Simulation summary

CaAgNiP2 in No. 119, (100) face, slab thickness = 4.0 Å
functional: DFT-PBEsol
electronic density of states near the Fermi level (within about 0.2 eV): 0.497 states/eV per atom

SnHfS2Te2 in No. 156
functional: PBE+D3(BJ)
unit-cell parameter a: 3.795 angstrom
lattice parameter c: 12.59 angstrom
ρ: 6.518 g cm⁻³
mean nearest-neighbour distance: 2.692 angstrom
average distance from Te to its 3 nearest neighbors: 2.906 angstrom

LaPb3 in No. 123, biaxially strained by +1% in the (001) plane
functional: DFT (LDA)
electronic density of states near the Fermi level (within about 0.4 eV): 0.624 states/eV per atom

YAlO3 in R-3c
functional: DFT-r2SCAN
remark: doubtful: the cell is unstable against strain in DFT
bulk modulus B0: 211 GPa
lab value: YAlO3 (GdFeO3-type perovskite, Pnma): bulk modulus 192 GPa (isothermal, from high-pressure compression)

In4SbAs3 in I-42m
functional: DFT-PBE
mean atomic volume: 24.7 Å³/atom

InGa3Se4 in No. 11, neutral missing gallium atom (site 2 of 3), 32-atom host supercell, chemical potentials taken from the elemental phases
functional: MACE-MPA-0+D3(BJ) (machine-learned potential)
E_f: 2.61 eV

In2BAs3 in P3m1
functional: PET-OMat-S (machine-learned potential)
heat of formation: 0.16 eV/atom

In2GaSe2S in Cm
functional: PBE+D3(BJ)
mean interlayer distance: 8.143 angstrom

CuPt-ordered In2AsSb in R3m, (11-20) surface, 4.5 Å film
functional: WC
surface energy per unit area: 0.40 J/m2

4H-ZnS, indium-for-zinc substitution (site 1 of 2), dopant: In, 6.25%
functional: DFT-PBE
remark: doubtful: the moment doesn't fit the electron count, so bands are partly filled on this k-mesh
net spin magnetization integrated over the cell: 0.667 μ_B
maximum local spin moment: 0.127 μ_B

InGaAl2N4 in No. 8, neutral gallium-on-indium antisite (site 1 of 2), supercell of 32 atoms
functional: B3LYP+D4
calculated max. energy gap near EF: 3.613 eV
calculated E_LUMO − E_HOMO: 3.613 eV

zinc blende CdSe in No. 216, (110) face, slab thickness = 17.2 Å
functional: DFT-PBEsol
surface energy per unit area: 0.34 J/m2